r2SCAN molecular dynamics predicts that one impact of a neutral 50 eV Ne atom on clean (100) surface of silicon with buckled dimers in a p(2×2) arrangement (incident along the normal, on a line that passes 1.79 Å from Si at the top and 0.84 Å from Si 1.4 Å below the top, slab at 0 K, depths below the host's highest atom, negative above it) (remark: one trajectory, not a mean) has a total kinetic energy of the slab atoms after 17.9 fs of 3.04 eV, a total kinetic energy of the slab atoms after 19.4 fs of 5.82 eV, a total kinetic energy of the slab atoms after 47.3 fs of 19.84 eV, a total kinetic energy of the slab atoms after 101.3 fs of 13.75 eV, a total kinetic energy of the slab atoms after 299.3 fs of 11.19 eV and a total kinetic energy of the slab atoms after 542.3 fs of 8.67 eV. r2SCAN molecular dynamics predicts that one impact of a neutral 35 eV Ar atom on bare MgO(100) (incident along the normal, aimed at a point 0.1 Å from the middle of the widest gap between the top atoms, on a line that passes 1.40 Å from O at the top and 1.45 Å from Mg at the top, slab at 0 K, depths below the host's highest atom, negative above it) (remark: the total energy wasn't well conserved; one trajectory, not a mean) has a total kinetic energy of the slab atoms after 30.1 fs of 12.14 eV, a total kinetic energy of the slab atoms after 44.3 fs of 12.40 eV, a total kinetic energy of the slab atoms after 125 fs of 9.62 eV, a total kinetic energy of the slab atoms after 152.3 fs of 9.41 eV, a total kinetic energy of the slab atoms after 186 fs of 8.75 eV and a total kinetic energy of the slab atoms after 207.9 fs of 10.70 eV. r2SCAN molecular dynamics gives one impact of a neutral 25 eV Ar atom on α-cristobalite SiO2 (101) with 4.9 Q3 silanols/nm², after 2.5 HCl/nm² was added (incident along the normal, on a line that passes 1.64 Å from O 0.3 Å below the top and 1.97 Å from H at the top, slab at 0 K, depths below the host's highest atom, negative above it) (remark: the total energy wasn't well conserved; one trajectory, not a mean) a total kinetic energy of the slab atoms after 1.2 fs of 0.00 eV, a total kinetic energy of the slab atoms after 7.1 fs of 0.00 eV, a total kinetic energy of the slab atoms after 13 fs of 0.00 eV, a total kinetic energy of the slab atoms after 18.9 fs of 0.01 eV, a total kinetic energy of the slab atoms after 24.9 fs of 0.02 eV and a total kinetic energy of the slab atoms after 30.8 fs of 0.26 eV.